crystal & space group & case & theory & remark & result \\
\hline
Cd diffusion along the Σ9 (221)[1-10] symmetric tilt grain boundary in fcc Cu & - & - & DFT (r2SCAN) & this method missed its lab check & energy of the substitutional Cd above the most stable state of Cd there 0.07 eV; energy of the pair of substitutional Cd and a vacancy on Cu sites above the most stable state of Cd there 0.00 eV; energy of the Cd interstitial or interstitialcy above the most stable state of Cd there 0.91 eV \\
ZnGaInO4 & P2/m, monoclinic & Zn–vacancy defect pair (Zn_Ga–V_O), with its cations ordered, on the O site with 2 Ga + 2 Zn neighbours at a mean 1.99 Å, net spin 1 μB at charge 0 and 0 μB at charge -1 & hybrid DFT (HSE06) & one charge is never the lowest (negative U); such energies were too low in their lab check & vertical photoionization energy (electron release from charge -1) 1.36 eV; vertical emission energy if radiative (hole capture at charge -1) 1.66 eV \\
fivefold site on the (100) surface of ScF3 & - & reaction Sc* + 3 F* + 2 Si(CH3)3(OCH3)(g) → Sc vacancy + ScF(OCH3)2(g) + 2 SiF(CH3)3(g) at a top Sc atom (originally bonded to 5 F), 1.62 nm² cell & ωB97M-V//r2SCAN+rVV10 & r2SCAN+rVV10 missed its lab check on which materials etch; the vacancy's form may be peculiar to r2SCAN+rVV10 & overall reaction energy per atom removed 5.44 eV \\
Rh3YB2 & P6/mmm, hexagonal & r2SCAN structure & LAK + Boltzmann transport with a constant relaxation time & the same calculation in r2SCAN missed its lab check on Hall coefficients for a constant mean free path; a component's sign depends on the scattering that is assumed; so anisotropic that a polycrystal's value can lie far from the mean & ordinary weak-field Hall coefficient at 295 K (negative if electron-like) (field along a) 1.68 ×10⁻¹⁰ m³/C; ordinary weak-field Hall coefficient at 295 K (negative if electron-like) (field along c) -1.66 ×10⁻¹⁰ m³/C; ordinary weak-field Hall coefficient at 295 K (negative if electron-like) (averaged over directions) 0.569 ×10⁻¹⁰ m³/C \\
vacuum-separated ZrO2 (001) slab containing 4 cation planes and constructed from the non-centrosymmetric orthorhombic structure (space group Pca2_1) & - & polar axis c, with 2 H2O taken up on each face per 27 Å² cell, faces named by its polarization as cut & HSE06 on r2SCAN+rVV10 geometries & not checked against measurements; the film left that phase as it relaxed, and what it became depends on the search; sensitive to the arrangement of H & vacuum level at the polarization's positive face minus that at its negative face -0.02 eV \\
SiH2I2 on a clean silicon (100) surface, p(2×2) reconstruction with asymmetric (buckled) dimers & - & coverage 0.85 per nm², intact & HSE06-D3//r2SCAN+rVV10 & the same calculation in r2SCAN+rVV10 missed its lab check; at best metastable, as a reacted form is lower in r2SCAN+rVV10 & adsorption energy (negative if bound) -1.13 eV \\
amorphous phase of In-Ga-Zn-O with 1:4:1 cation stoichiometry & - & H atom (no metal; nearest O at 2.22 and 2.25 Å; H at 0.771 Å) at an O vacancy holding two H (charge +1; as H2; the missing O was bonded to 3 Ga; nearest metals Ga at 1.9 Å, Ga at 2.4 Å, Ga at 2.8 Å, Ga at 3.0 Å and Ga at 3.2 Å) & DFT (r2SCAN) & a learned potential made the glass; this form is never the stable one in HSE06 & net s spin on the atom (in its PAW sphere) 0.066 electrons \\
atomic Mo adsorbed on Mo(111) & - & - & r2SCAN+rVV10//rev-vdW-DF2 & the same calculation in rev-vdW-DF2 missed its lab check & formation energy (against Mo(s)) 0.24 eV \\
dissociative electron attachment to gas-phase BH2F yielding BHF⁻ + H & - & - & PBE0-D3(BJ)//ωB97X-D3(BJ) & not checked against measurements & thermochemical threshold energy at 0 K 4.09 eV \\
the gas-phase dissociative electron attachment e⁻ + Zr(MeCp)2Me(OMe) → Zr(MeCp)Me(OMe) + MeCp⁻ & - & - & PBE0-D3(BJ)//ωB97X-D3(BJ) & not checked against measurements & thermochemical threshold energy at 0 K 2.25 eV \\
HCl/a-Al2O3 (coverage 14.4 nm⁻², clean starting surface) & - & removal of one surface atom as AlCl3(g), 1.11 nm² cell & HSE06//r2SCAN+rVV10 & not checked against measurements; a rebuilt layer, which a real surface needn't reach; an upper bound; one patch of a glass that a learned potential made & removal energy (at the easiest site found, with any ligands taken from the surface) 1.02 eV \\
Mo/N-terminated (001) surface of β-phase Mo2N with a layer of adsorbed F atoms & - & 1.08 nm² cell & r2SCAN+rVV10//rev-vdW-DF2 & not checked against measurements; the surface itself rearranges & mean formation energy per adsorbate (16.7 per nm², against F2(g)) -3.57 eV \\
charge-compensated Al/Sc co-doped polar orthorhombic ZrO2 (Pca2_1) with Al on 6.25% and Sc on 6.25% of cation sites and vacancies on 3.12% of O sites & - & stress-free, one quasi-random Zr28Al2Sc2O62 cell, single domain, axis 1 the long one and 3 along the polarization as counted from fluorite & r2SCAN+rVV10 & not checked against measurements; a more distorted form of the stress-free polar phase is lower & elastic constant C11 297 GPa; elastic constant C22 372 GPa; elastic constant C33 371 GPa; elastic constant C23 126 GPa; elastic constant C13 103 GPa; elastic constant C12 124 GPa \\
Ru(0001), with a full layer of H in fcc hollows & - & N atom (bonded to 2 C and Hf; N-C 1.45 Å, N-Hf 2.05 Å; one of 2 alike) of intact adsorbed Hf(NMe2)4, coverage 0.99 per nm² & r2SCAN on r2SCAN+rVV10 geometries & partly dissociated, with a bond stretched by over 18%; a bond of the surface opens & Bader charge of N (ground state) -1.27 e \\
third transition state in the aqueous cleavage of the Si-N bond of Si(NHSiH3)(NH2)2-NH2 (a cluster model of silicon nitride) by acid hydrolysis with H3O⁺ & - & 3 further explicit waters, etchant at 1 mol/L, associative path; at this point: 2 H transfers & ωB97M-V/SMD//B3LYP-D4 & - & Si-N Wiberg bond order (bond to the leaving group) 0.39; intrinsic atomic orbital charge on the central Si 1.72 e; intrinsic atomic orbital charge on the leaving N -0.77 e \\
H3PO4 attack on Ge(OH)3-OH in water with cleavage of the Ge-O bond & - & 3 further explicit waters, etchant at 1 mol/L, associative path & B3LYP-D4/C-PCM & this method missed its lab check & Gibbs energy rise at 25 °C (between the two points that set ωB97M-V's barrier) 34.4 kJ/mol \\
gaseous Ga(SiH3) & - & name: (silyl)gallium & CCSD(T)//ωB97X-D3(BJ) & not checked against measurements & vertical ionization energy 7.76 eV; adiabatic ionization energy 7.45 eV; vertical electron affinity 0.54 eV; adiabatic electron affinity 0.62 eV; anion vertical detachment energy 0.66 eV \\
B_i (intralayer) in free-standing monolayer 2H-WSe2 & - & - & rev-vdW-DF2 & the same atoms are lower as another defect; not checked against measurements & formation energy when neutral (from α-B) 2.91 eV \\
N–Hf pair (neutral atoms, isolated) & - & lowest electronic state found, relative to the separate atoms & scalar-relativistic ωB97M-V & not checked against measurements; lacks spin-orbit coupling, which matters here & interaction energy (0.8 Å apart) 131.4 eV; interaction energy (0.9 Å apart) 73.89 eV; interaction energy (1 Å apart) 40.58 eV; interaction energy (1.1 Å apart) 21.22 eV; interaction energy (1.2 Å apart) 9.674 eV; interaction energy (1.3 Å apart) 2.669 eV \\
reaction Ir(MeCp)(cod)* + O* → Ir(cyclo[C(CH2)CHCHCHCH])(cod)* + OH* on Ir(211) & - & cod: 1,5-cyclooctadiene & r2SCAN+rVV10//rev-vdW-DF2 & this method puts whole depositions too far uphill & reaction energy (each species adsorbed separately) -0.89 eV \\
short-circuited TiN(111)/Pca2_1-Hf0.5Zr0.5O2(001)/TiN(111) heterostructure with each electrode terminated by its Ti plane & - & 8 cation planes thick, ordered alloy, rock-salt TiN strained to fit the film, abrupt single-domain model, polarization counted from cubic fluorite, with 1/2 N added for each outermost cation at its top interface, polarized away from the top interface, planes counted from the interface that the polarization points away from & r2SCAN+rVV10 & not checked against measurements; the film became distorted at an interface & mean cation Bader charge in cation plane 1 2.51 e; mean cation Bader charge in cation plane 2 2.67 e; mean cation Bader charge in cation plane 3 2.67 e; mean cation Bader charge in cation plane 4 2.67 e; mean cation Bader charge in cation plane 5 2.67 e; mean cation Bader charge in cation plane 6 2.64 e \\
gas-phase reaction SeHCl → SeH + Cl & - & - & a collision-limit estimate on ωB97M-V//PBE0-D3(BJ) & not checked against measurements & log10 of an upper bound on the high-pressure rate constant in s⁻¹ (200 °C) -11.8; log10 of an upper bound on the high-pressure rate constant in s⁻¹ (300 °C) -7.1; log10 of an upper bound on the high-pressure rate constant in s⁻¹ (400 °C) -3.7 \\
monoclinic HfO2 & - & W–O defect pair (W_Hf–O_i), in its lowest form at each charge & hybrid DFT (HSE06) & not checked against measurements & transition level above valence band (0/-1) 3.31 eV; pressure coefficient of the transition level's height above the valence band (0/-1) 4 meV/GPa; pressure coefficient of the transition level's depth below the conduction band (0/-1) -4 meV/GPa \\
adsorbed CH3OH on Ni(111) & - & - & r2SCAN+rVV10//rev-vdW-DF2 & the same calculation in rev-vdW-DF2 missed its lab check & adsorption energy (negative if bound) -0.75 eV; formation energy (against CH4(g), H2O(g) and H2(g)) 0.53 eV \\
TaSi2 & P6_222, hexagonal & hydrogen displaced off-center from the silicon lattice site & RPBE & not checked against measurements & formation energy relative to that of H's most stable site (extreme Ta-rich limit, where a native defect costs no energy) 0.00 eV; formation energy relative to that of H's most stable site (extreme Si-rich limit, where a native defect costs no energy) 2.21 eV; formation energy relative to that of H's most stable site (chemical potentials midway between their two extremes) 0.75 eV \\
H at an interstitial site in amorphous In-Ga oxide (In:Ga = 1:2 at. ratio) & - & 180-atom sample no. 5 & hybrid DFT (HSE06) & a learned potential made the glass; the activation energy is too high, to judge by measurements & long-range migration barrier from the deepest site (charge +1) 1.38 eV \\
Ag_ad on free-standing ML 2H-MoSe2 & - & - & hybrid DFT (HSE06) & such sites, shapes and spins missed their lab check & height of the Ag atom above the sheet's outer atomic plane (charge 0) 2.22 Å; Bader charge of the Ag atom (charge 0) 0.18 e; net spin moment (charge -1) 0.0 μB; distance from the Ag atom to its nearest neighbour, Se (charge -1) 2.90 Å; height of the Ag atom above the sheet's outer atomic plane (charge -1) 2.25 Å; Bader charge of the Ag atom (charge -1) -0.03 e \\
V_O + 2 H near the amorphous SiO2/amorphous InGaZnO4 interface, model 2 & - & 2.3 Å into the amorphous InGaZnO4 from interface 1 & hybrid DFT (HSE06) & one site in one model; the defect moves or rebonds away from this site; an unsure charge correction; a lower structure may be missing; the passivant doesn't stay bonded at the defect; its depth differs with its charge; not checked against measurements & passivation reaction energy (negative if exothermic) exchanging atoms with H2 molecules (Fermi level at mid-gap of amorphous InGaZnO4) -3.50 eV \\
charge-compensated La/Ce co-doped polar orthorhombic HfO2 (Pca2_1) with La on 6.25% and Ce on 3.12% of cation sites and vacancies on 1.56% of O sites & - & stress-free, one quasi-random Hf29La2CeO63 cell, single domain, axis 1 the long one and 3 along the polarization as counted from fluorite & r2SCAN+rVV10 & - & clamped-ion piezoelectric constant e33 0.56 C/m²; internal-strain part of the piezoelectric constant e33 -2.06 C/m²; clamped-ion elastic constant C33 433 GPa \\
an isolated pair of neutral Ne and S atoms & - & lowest electronic state found, spin-unrestricted & scalar-relativistic r2SCAN & - & expectation value of S² (1.4 Å apart) 0.00; expectation value of S² (1.5 Å apart) 0.00; expectation value of S² (1.6 Å apart) 0.00; expectation value of S² (1.8 Å apart) 2.01; expectation value of S² (2 Å apart) 2.01; expectation value of S² (2.2 Å apart) 2.01 \\
polar orthorhombic (Pca21) Hf0.5Zr0.5O2 with In on 3.12% of the cation sites and Ta on 3.12% of the cation sites & - & stress-free, one quasi-random Hf15Zr15InTaO64 cell, lowest unconstrained path found for polarization reversal in 32 formula units & DFT (r2SCAN) & not checked against measurements & switching barrier 56.2 meV per formula unit \\
a-SiO2 (4.1 OH/nm²) & - & C atom (in a molecule with no bond to the surface; bonded to O and Mo; one of 6 alike) of intact adsorbed Mo(CO)6, coverage 0.69 per nm² & HSE06 ΔSCF on r2SCAN+rVV10 geometries & not checked against measurements; one small patch, and a learned potential made the glass; the surface is metastable, as it has a lower form & core-level C 1s binding-energy shift (relative to C bonded to O and Mo in gaseous hexacarbonylmolybdenum) -0.60 eV \\